With HSE, we obtain for N_B in hexagonal BN (at the measured lattice, charge -1, spin 1/2, about Cs symmetry, nucleus: B with 3 N at 1.42 to 1.45 Å, 5.25 Å from the atom with the most spin, mean of 2 alike) (remark: a lower, rearranged state exists; in a test radical the isotropic part was over 25% off the all-electron value) a ¹¹B isotropic HFCC of 0.85 MHz and a dipolar hyperfine coupling T of ¹¹B (A∥ = a_iso + 2T) of 0.24 MHz.

With HSE, we obtain for a nearest-neighbor B_Al–O_N pair in AlN (charge 0, spin 1/2, about Cs symmetry, nucleus: B with 3 N at 1.59 to 1.60 Å and 1 Al at 2.46 Å, part of the defect and with the most spin) (remark: in a test radical the isotropic part was over 25% off the all-electron value) a ¹¹B isotropic HFCC of 111 MHz and a dipolar hyperfine coupling T of ¹¹B (A∥ = a_iso + 2T) of 33.8 MHz.

With r²SCAN on HSE06 geometries, we obtain for B on Si's site next to interstitial F in zinc-blende SiGe [F-43m] (an ordered alloy, charge -1, spin 1/2, about C3v symmetry, nucleus: B with 1 F at 1.43 Å and 3 Ge at 2.14 Å, part of the defect, 3.63 Å from the atom with the most spin) (remark: this charge is never the stable one; probably depends on the cell's size; in a test radical the isotropic part was over 25% off the all-electron value) a ¹¹B isotropic HFCC of 3.46 MHz and a dipolar hyperfine coupling T of ¹¹B (A∥ = a_iso + 2T) of 0.90 MHz.